Computed values

B4As3P [P-43m, No. 215] was studied in HSE (remark: doubtful: it includes the strain energy of another functional's geometry), where its energy of mixing from BP and BAs in the F-43m structure equals 11.55 meV/atom.

Within DFT-LDA, B2AsP [P-4m2, No. 115] is found to have an energy of mixing from BP and BAs in the F-43m structure of 13.74 meV/atom.